First-principles data

LAK gives 2H-InCuO2 in P6_3/mmc, No. 194 (at 3 GPa) an electron effective mass of 0.50 m₀. PBEsol gives monoclinic Ge2Si3 in Cm, No. 8 (-3% biaxial strain in the (010) plane) a direction-averaged in-plane stress σip (positive for tension) of -5.742 GPa. EAM (force field) predicts that CoCu2Ni in Cmmm has a G_VRH of 68.14 GPa, a Hill-averaged Young's modulus of 176.9 GPa, a Hill-averaged Poisson ratio of 0.298, a longitudinal sound velocity vl (polycrystalline) of 5.154 km/s, a polycrystalline transverse sound velocity of 2.763 km/s and a Debye characteristic temperature from elastic data of 408.4 K. PBE gives cubic NbC in Fm-3m, No. 225 (on the lattice of VC) a bulk modulus B0 of 704 GPa. Experiment gives unstrained NbC (NaCl type, Fm-3m) a bulk modulus of 311 GPa. MACE-MPA-0 (machine-learned potential) predicts that LaGe3 in Pm-3m has a G_VRH of 34.04 GPa, a Hill-averaged Young's modulus of 88.31 GPa, a c11 of 104.7 GPa, a c12 of 56.44 GPa, a c44 of 42.87 GPa and a Hill-averaged Poisson ratio of 0.297. PET-MAD-S 1.6 (machine-learned potential) predicts that monoclinic BaMgF2I2 in Cm, No. 8 has a formation energy per atom of -2.85 eV atom⁻¹. PBE gives trigonal Al2NP in P3m1, No. 156 (at 15 GPa) (remark: without LO-TO splitting) a highest-frequency Γ mode without LO–TO splitting of 779 cm-1. SevenNet-0 (machine-learned potential) predicts that WMo3N4 in P-6m2 has a bulk modulus B0 of 363 GPa. PBEsol predicts that tetragonal CoPtSi4 in P4/mmm, No. 123 has a calculated electronic band gap of 0.00 eV. MACE-MPA-0 (machine-learned potential) gives Ta3Nb3Ru2C4 in P-3m1 (+2% uniaxial strain along [1-100]) an atomic volume of 13.3 Å³ per atom. PBEsol predicts that orthorhombic Co2NiCu in Imm2, No. 44 (+3.6% shear strain between [100] and [010]) has an avg. NN distance rNN of 2.430 Å, a shortest bond length from Co to its first coordination sphere of 2.424 Å and a longest Co–X distance (X = first-shell neighbor) of 2.531 Å. PBE predicts that tetragonal Li2Cu4BiAsO8 in P4mm, No. 99 has a formation energy per atom of -1.03 eV atom⁻¹.